Simulation summary

crystal	symmetry	functional	result
Au8 Mg1 Mn2	C2/m	r2SCAN	bulk resistivity times mean free path along the axis where the product is largest 21.5 ×10⁻¹⁶ Ω m²
Ag3 Au7 Zn2	P2/m	r2SCAN	bulk resistivity times mean free path along the axis where the product is largest 22.8 ×10⁻¹⁶ Ω m²
RhPd14Sb	Amm2	r2SCAN	bulk resistivity times mean free path along the axis where the product is largest 21.1 ×10⁻¹⁶ Ω m²; charge-current spin polarization P_j 8 %
Co1 Cr1 Ta1	Imma	r2SCAN	bulk resistivity times mean free path along the axis where the product is largest 12.7 ×10⁻¹⁶ Ω m²
CsTl2Bi	Pmmn	r2SCAN+rVV10	bulk resistivity times mean free path along the axis where the product is largest 526 ×10⁻¹⁶ Ω m²
Mo6 Nb1 W5	Immm	r2SCAN	bulk resistivity times mean free path along the axis where the product is largest 10.5 ×10⁻¹⁶ Ω m²
Ir2 Ni3 Rh3	C2/m	r2SCAN	bulk resistivity times mean free path along the axis where the product is largest 8.27 ×10⁻¹⁶ Ω m²; charge-current spin polarization P_j -28 %
Lu2Ni3B6	Cmmm	r2SCAN	bulk resistivity times mean free path along the axis where the product is largest 22.6 ×10⁻¹⁶ Ω m²; charge-current spin polarization P_j 6 %
Ag2 Ge2 Nd1	I4/mmm	r2SCAN	bulk resistivity times mean free path along the axis where the product is largest 24.4 ×10⁻¹⁶ Ω m²
Cu2 Ga1 La1 Zn1	I-4m2	r2SCAN	bulk resistivity times mean free path along the axis where the product is largest 16.7 ×10⁻¹⁶ Ω m²
Ag1 Al2 Cr1 Ir2 Ti2	P-4m2	r2SCAN	bulk resistivity times mean free path along the axis where the product is largest 22.3 ×10⁻¹⁶ Ω m²; charge-current spin polarization P_j 34 %
La3 Pt1 Rh1	P21/m	r2SCAN	bulk resistivity times mean free path along the axis where the product is largest 37.1 ×10⁻¹⁶ Ω m²
Al2 Ni9 Ru1	P4/mmm	r2SCAN	bulk resistivity times mean free path along the axis where the product is largest 12.7 ×10⁻¹⁶ Ω m²; charge-current spin polarization P_j 52 %
In1 Rh3	I4/mmm	r2SCAN	bulk resistivity times mean free path along the axis where the product is largest 22.5 ×10⁻¹⁶ Ω m²
VMoB3	Cmcm	r2SCAN	bulk resistivity times mean free path along the axis where the product is largest 13.9 ×10⁻¹⁶ Ω m²
AgAu3Ga2	C2/c	r2SCAN	bulk resistivity times mean free path along the axis where the product is largest 18.9 ×10⁻¹⁶ Ω m²